First-principles data

Q: What does DFT-PBEsol give for Zn₃S₂Se (P3m1, No. 156) (+3% biaxial strain in the (0001) plane)?
A: The strain-induced change in total energy is 15.45 meV/atom and the average in-plane normal stress (+ tensile, − compressive) is 4.045 GPa.

Q: What does DFT-PBEsol give for wurtzite MgSe (P63mc) (+1.5% biaxial strain in the (11-20) plane)?
A: The strain-induced change in total energy is 2.367 meV/atom and the average in-plane normal stress (+ tensile, − compressive) is 0.988 GPa.

Q: What does DFT (LDA) give for ordered PbS₀.₆Se₀.₄ (R3̄m, No. 166) (-4.5% uniaxial strain along [0001], other dimensions held)?
A: The strain-induced change in total energy is 15.32 meV/atom and the uniaxial tensile stress (negative in compression) is -4.186 GPa.

Task: estimate the PET-OMat-S (machine-learned potential) result for ordered Sc₀.₂₅Ga₀.₂₅Al₀.₅N (Pmm2, No. 25) (+4.5% biaxial strain in the (001) plane).
Answer: strain-induced change in total energy 27.25 meV/atom and average in-plane normal stress (+ tensile, − compressive) 7.602 GPa

Q: What does DFT-PBEsol give for K2PtS2 (Immm) (+3% biaxial strain in the (010) plane, other dimensions held)?
A: The strain-induced change in total energy is 14.26 meV/atom and the average in-plane normal stress (+ tensile, − compressive) is 3.043 GPa.

Q: What does DFT-PBEsol give for lead(II,IV) oxide (Pb₃O₄) (Pbam, No. 55) (+1.5% biaxial strain in the (100) plane, other dimensions held)?
A: The strain-induced change in total energy is 3.359 meV/atom and the average in-plane normal stress (+ tensile, − compressive) is 2.068 GPa.

Q: What does DFT-r2SCAN give for MgCd2S3 (P3m1) (-3% biaxial strain in the (0001) plane)?
A: The strain-induced change in total energy is 13.34 meV/atom and the average in-plane normal stress (+ tensile, − compressive) is -2.969 GPa.

Q: What does DFT-PBEsol give for β-molybdenum disilicide (+5.4% shear strain between [1-100] and [0001])?
A: The strain-induced change in total energy is 17.80 meV/atom and the tangential stress is 7.944 GPa.

Q: What does DFT-PBEsol give for Si (Ia-3) (-1.5% uniaxial strain along [001])?
A: The strain-induced change in total energy is 1.849 meV/atom and the uniaxial tensile stress (negative in compression) is -2.249 GPa.

Task: estimate the rigid-ion Morse (force field) result for TiSiO4 (I-4) (+2% biaxial strain in the (001) plane, other dimensions held).
Answer: strain-induced change in total energy 11.01 meV/atom and average in-plane normal stress (+ tensile, − compressive) 4.234 GPa

Task: estimate the DFT (LDA) result for cubic boron arsenide (+1.5% uniaxial strain along [001]).
Answer: strain-induced change in total energy 2.308 meV/atom and uniaxial tensile stress (negative in compression) 3.887 GPa

Task: estimate the DFT (LDA) result for CoCs₂S₂F (P3̄m1, No. 164) (+0.75% uniaxial strain along [0001]).
Answer: strain-induced change in total energy 0.354 meV/atom and uniaxial tensile stress (negative in compression) 0.739 GPa

Task: estimate the bond-order (force field) result for ordered CdSe₀.₆Te₀.₄ (Imm2, No. 44) (+1.6% biaxial strain in the (010) plane, other dimensions held).
Answer: strain-induced change in total energy 4.864 meV/atom and average in-plane normal stress (+ tensile, − compressive) 1.567 GPa

Q: What does DFT (LDA) give for Zn3Cd2In2S8 (F222) (-1.2% biaxial strain in the (001) plane)?
A: The strain-induced change in total energy is 1.475 meV/atom and the average in-plane normal stress (+ tensile, − compressive) is -0.913 GPa.

Task: estimate the PET-OMAD-S (machine-learned potential) result for ordered In₀.₆Ga₀.₄P₀.₈Sb₀.₂ (R3m, No. 160) (+1.6% biaxial strain in the (0001) plane, other dimensions held).
Answer: strain-induced change in total energy 5.465 meV/atom and average in-plane normal stress (+ tensile, − compressive) 2.116 GPa

Q: What does PET-MAD-S 1.6+D3(BJ) (machine-learned potential) give for TlGaSSe (P63mc) (+3.6% biaxial strain in the (0001) plane, other dimensions held)?
A: The strain-induced change in total energy is 18.75 meV/atom and the average in-plane normal stress (+ tensile, − compressive) is 3.012 GPa.

Task: estimate the DFT-PBEsol result for Ca₄OS₃ (Pmn2₁, No. 31) (+3.6% shear strain between [100] and [010]).
Answer: strain-induced change in total energy 0.198 meV/atom and tangential stress 0.065 GPa

Q: What does DFT (LDA) give for cubic TiS2 (Fd-3m) (-0.75% biaxial strain in the (110) plane)?
A: The strain-induced change in total energy is 0.883 meV/atom and the average in-plane normal stress (+ tensile, − compressive) is -0.957 GPa.

Task: estimate the PET-OMat-S (machine-learned potential) result for magnesium germanium nitride (MgGeN₂) (R3m, No. 160) (+3% biaxial strain in the (10-10) plane, other dimensions held).
Answer: strain-induced change in total energy 19.37 meV/atom and average in-plane normal stress (+ tensile, − compressive) 7.862 GPa

Task: estimate the DFT-r2SCAN result for Mg4Zn3O7 (I4/mmm) (-4.5% biaxial strain in the (001) plane).
Answer: strain-induced change in total energy 46.13 meV/atom and average in-plane normal stress (+ tensile, − compressive) -18.98 GPa

Task: estimate the DFT (LDA) result for sodium metaborate (NaBO₂) (Cmc2₁, No. 36) (-1.5% uniaxial strain along [010]) (remark: doubtful: it relaxed to a cell whose proportions differ from the given one's by over 8%).
Answer: strain-induced change in total energy 0.446 meV/atom and uniaxial tensile stress (negative in compression) -0.712 GPa

Task: estimate the rVV10 result for indium monoselenide (InSe) (C2/m, No. 12) (-3% uniaxial strain along [001]) (remark: doubtful: it relaxed to a cell whose proportions differ from the given one's by over 8%).
Answer: strain-induced change in total energy 0.936 meV/atom and uniaxial tensile stress (negative in compression) -0.374 GPa

Q: What does DFT-r2SCAN give for LiYS2 (I41/amd) (+1.6% biaxial strain in the (001) plane, other dimensions held)?
A: The strain-induced change in total energy is 5.935 meV/atom and the average in-plane normal stress (+ tensile, − compressive) is 2.756 GPa.

Task: estimate the DFT-r2SCAN result for ordered Ge₀.₆₂₅Si₀.₃₇₅ (Pm, No. 6) (+3.6% biaxial strain in the (001) plane, other dimensions held).
Answer: strain-induced change in total energy 33.73 meV/atom and average in-plane normal stress (+ tensile, − compressive) 6.369 GPa